Crystal; Case; Functional; Remark; aa component of the electronic dielectric tensor; High-frequency relative permittivity ε∞ in the b direction; High-frequency dielectric constant along c
TiO2 (anatase, 8 f.u. cell, 3 Ge in place of Ti); one special quasirandom structure, stress-free, space group P2, axes of the ideal anatase cell ordered a ≤ b; PBEsol; the same calculation in PBEsol on the r2SCAN+rVV10 structure missed its lab check; 5.62; 5.62; 5.57
Sc/V co-substituted anatase TiO2 with 1 Sc and 1 V on the Ti sublattice per 8 f.u.; most stable ordering identified (P-42m), optimized at zero stress, undistorted anatase axes labeled so that a ≤ b; PBEsol; the same calculation in PBEsol on the r2SCAN+rVV10 structure missed its lab check; 6.88; 6.88; 6.42
a (111) superlattice of perovskite SrTiO3 and SrZrO3; 1 and 1 cation planes in turn, stress-free, space group P21/c, pseudocubic axes a ≤ b ≤ c; PBEsol on r2SCAN+rVV10 geometries; this method missed its lab check; 5.36; 5.38; 5.38
rutile TiO2 with 2 Y for Ti and 1 O vacancy in 8 formula units; lowest arrangement found, (110) film at -2% biaxial strain, space group P1, the ideal rutile cell's axes a ≤ b; LDA; "the same calculation in PBEsol on the r2SCAN+rVV10 structure missed its lab check; for one orientation of the dopants"; 5.30; 5.35; 5.92
RP-phase Sr5Ti4O13; (001) film clamped to the lattice of SrRuO3, space group Cc, the ideal Ruddlesden-Popper cell's axes a ≤ b; PBEsol; "the same calculation in PBEsol on the r2SCAN+rVV10 structure missed its lab check; its symmetry isn't settled"; 5.80; 5.80; 5.66
rutile TiO2; (110) film clamped to the lattice of IrO2, space group Cmm2, the ideal rutile cell's axes a ≤ b; LDA; the same calculation in PBEsol on the r2SCAN+rVV10 structure missed its lab check; 7.42; 7.42; 7.44
(Y, Nb) co-doped BaTiO3 perovskite (1 Y and 1 Nb on Ti sites per 8 f.u.); stress-free monoclinic Cm phase, most stable ordering found, pseudocubic frame with a ≤ b ≤ c; LDA; the same calculation in PBEsol on the r2SCAN+rVV10 structure missed its lab check; 5.65; 5.65; 5.39
RP-phase Sr2ZrO4; Pbca phase, (001) film at a biaxial misfit strain of -2%, ideal RP parent-cell axes with a ≤ b; PBEsol; the same calculation in PBEsol on the r2SCAN+rVV10 structure missed its lab check; 4.23; 4.23; 4.18
perovskite SrTiO3 supercell of 4 formula units with 2 Ti replaced by Er and 1 O removed; cell relaxed to zero stress, most favorable configuration found, in space group Pm, pseudocubic coordinate system with a ≤ b ≤ c; PBEsol; the same calculation in PBEsol on the r2SCAN+rVV10 structure missed its lab check; 4.50; 4.60; 4.17
rutile (110) TiO2/GeO2 SL; 1 and 1 cation planes in turn, stress-free, space group Pmmm, the ideal rutile cell's axes a ≤ b; PBEsol on r2SCAN+rVV10 geometries; this method missed its lab check; 5.72; 5.72; 6.78
Hf-doped SrTiO3 perovskite (1 Hf replacing Ti per 4 f.u.); (110)-oriented film under +2% biaxial strain, space group P1, pseudocubic setting with a ≤ b; LDA; "the same calculation in PBEsol on the r2SCAN+rVV10 structure missed its lab check; for one orientation of the dopants"; 5.62; 5.62; 5.43
Zr-doped SrTiO3 perovskite (1 Zr replacing Ti per 4 f.u.); (001)-oriented film under -2% biaxial strain, space group P4, pseudocubic setting with a ≤ b; PBEsol on r2SCAN+rVV10 geometries; "this method missed its lab check; for one orientation of the dopants"; 5.74; 5.74; 5.42
rocksalt MgO/BeO (001) superlattice; alternating 7 and 1 cation layers, zero stress, space group P21, pseudocubic axes with a ≤ b; PBEsol on r2SCAN+rVV10 geometries; "this method missed its lab check; functionals give different space groups"; 3.15; 3.16; 3.20
Al-substituted rutile TiO2 (16-f.u. supercell, 2 Al_Ti, 1 oxygen vacancy); (100) film, biaxial strain ε = +2%, minimum-energy configuration among those sampled, P1, ideal rutile coordinate system; LDA; "the same calculation in PBEsol on the r2SCAN+rVV10 structure missed its lab check; the rutile cell can't hold a distortion that may lower it"; 6.16; 6.43; 7.59
(In, Sb) co-doped rutile TiO2 with 1 In and 1 Sb on Ti sites in 8 formula units; energetically most favorable arrangement found, stress-free monoclinic cell (Cm), referred to ideal rutile axes with a ≤ b; PBEsol; the same calculation in PBEsol on the r2SCAN+rVV10 structure missed its lab check; 6.17; 6.17; 7.22
Al-substituted rutile TiO2 (8-f.u. supercell, 2 Al_Ti, 1 oxygen vacancy); energetically most favorable arrangement found, stress-free monoclinic cell (Cm), referred to ideal rutile axes with a ≤ b; PBEsol on r2SCAN+rVV10 geometries; "this method missed its lab check; a lower form of the rutile cell exists"; 5.57; 5.57; 6.51
anatase-phase TiO2 with 2 B substituted for Ti and 1 O atom removed in a cell of 8 formula units; most stable of the configurations tested, unstressed, P1 space group, axes in the ideal anatase setting with a ≤ b; PBEsol on r2SCAN+rVV10 geometries; "this method missed its lab check; the anatase cell is probably only metastable"; 5.69; 5.55; 4.57
perovskite SrTiO3 with 1 Na for Sr and 1 F for O in 8 formula units; lowest arrangement found, stress-free, space group Cm, pseudocubic axes a ≤ b ≤ c; PBEsol; the same calculation in PBEsol on the r2SCAN+rVV10 structure missed its lab check; 5.97; 5.97; 5.73
CdSnO3 in its perovskite form; Pnma phase, no external stress, a ≤ b ≤ c in pseudocubic notation; LDA; the same calculation in PBEsol on the r2SCAN+rVV10 structure missed its lab check; 5.13; 5.13; 5.09
perovskite CaTiO3:La,Al (1 La_Ca + 1 Al_Ti per 8 f.u.); single stress-free SQS cell, P1, axes apc ≤ bpc ≤ cpc; PBEsol; the same calculation in PBEsol on the r2SCAN+rVV10 structure missed its lab check; 5.93; 5.99; 5.92
perovskite SrTiO3 with 1 Cd for Sr in 4 formula units; stress-free, space group Cm, pseudocubic axes a ≤ b ≤ c; PBEsol on r2SCAN+rVV10 geometries; this method missed its lab check; 6.42; 6.65; 6.39
a (001) superlattice of rutile TiO2 and ZrO2; 2 and 2 cation planes in turn, stress-free, space group I-4, the ideal rutile cell's axes a ≤ b; PBEsol on r2SCAN+rVV10 geometries; this method missed its lab check; 5.97; 5.97; 6.79
a (001) superlattice of rutile TiO2 and SiO2; 1 and 1 cation planes in turn, stress-free, space group Cmmm, the ideal rutile cell's axes a ≤ b; PBEsol on r2SCAN+rVV10 geometries; this method missed its lab check; 5.29; 5.29; 6.55
SrHfO3 in its perovskite form; (110) film, +2% biaxial epitaxial strain, Pnma, apc ≤ bpc; PBEsol on r2SCAN+rVV10 geometries; this method missed its lab check; 4.44; 4.44; 4.44